Calculated properties

formula; space group; system; functional; remark; result
C on O's site with added H near the interface of amorphous HfO2 on amorphous InGa3Zn2O8; -; 0.1 Å into the amorphous HfO2 from interface 1; HSE06; "one site in one model; includes a wider rearrangement of the stack; the passivant doesn't stay bonded at the defect; not checked against measurements"; passivation reaction energy referenced to H2 molecules, with the Fermi level at mid-gap of amorphous InGa3Zn2O8 (negative = exothermic) -1.26 eV
θ-Al2O3; C2/m, no. 12; vacancy on the Al sublattice complexed with a N atom occupying an O lattice site (VAl–NO), charge +3, spin 1/2, on the Al site with 4 O at a mean 1.77 Å and the O site with 3 Al at a mean 1.83 Å, about Cs symmetry, nucleus: O with 1 N at 1.32 Å and 1 Al at 1.89 Å, 1.32 Å from the atom with the most spin, mean of 2 alike; r²SCAN on HSE06 geometries; -; "¹⁷O C_Q -14.7 MHz; atomic spin population (Voronoi partitioning) 0.164 electrons"
amorphous Ga-Zn oxide (Ga:Zn = 1:2); -; Zn atom (bonded to 4 O at 1.90 to 2.09 Å), defect-free, quenched sample 5; LAK on r²SCAN geometries; "such values missed their lab check; a learned potential made the glass"; ⁶⁷Zn NMR quadrupolar coupling parameter C_Q 26.7 MHz
ZrCl4 adsorbed on Al-terminated D023-ZrAl3(110); -; -; r²SCAN+rVV10//rev-vdW-DF2; the same calculation in rev-vdW-DF2 missed its lab check; "adsorption energy, with more negative values meaning stronger binding -2.60 eV; formation energy relative to Zr(s), HCl(g) and H2(g) -8.43 eV"
Au adatom on bare InAs(110); -; -; transition-state theory on HSE06//r²SCAN+rVV10 with r²SCAN+rVV10's prefactor; "the same calculation in r2SCAN+rVV10 missed its lab check on barriers; the adatom is metastable, as it's lower once it enters or rearranges the surface; the saddle lies beneath the surface; the program warned about an electronic state; the prefactor is assumed, and may be tenfold off"; "Γ_hop per path in the second easiest direction at 25 °C 1.7e-06 s⁻¹; Γ_hop per path in the second easiest direction at 100 °C 0.0064 s⁻¹; Γ_hop per path in the second easiest direction at 250 °C 79 s⁻¹; Γ_hop per path in the second easiest direction at 400 °C 15000 s⁻¹"
Rh; Fm-3m; adsorbed atomic H on the (111) surface, unreconstructed, with the B step (close-packed, with a triangular microfacet), on the vicinal (332) surface with terraces 12.3 Å wide, one H per 8.0 Å of step, with H at the step, in an fcc hollow, bonded to 1 Rh of the step's foot and 2 Rh of the terrace; PBEsol; "not checked against measurements; on a coarse k-mesh; may be a saddle"; energy relative to the most stable step site 0.16 eV
GaAs (gallium arsenide); -; H interstitial defect complexed with a B atom occupying a Ga lattice site (H_i–B_Ga), charge 0, spin 1/2, about C3v symmetry, nucleus: Ga with 4 As at 2.45 Å, 6.59 Å from the atom with the most spin, mean of 3 alike; PBEsol on HSE06 geometries; -; atomic spin population (Voronoi partitioning) 0.007 electrons
bare GaSb(110); -; "etch step *Ga + *SbH2 + HBr(g) → *Ga-Br + SbH3(g) (HBr turning SbH2 into SbH3; once the site has reacted with 2 HBr), 1.58 nm² cell"; rev-vdW-DF2//r²SCAN+rVV10; not checked against measurements; "binding energy of the reactant to the surface (negative if bound) -0.50 eV; reaction energy from separated reactants to separated products 0.42 eV; reaction energy from separated reactants to separated products at the most favorable site found -0.49 eV; ΔE_rxn from isolated reactants to adsorbed products (before desorption) -0.21 eV"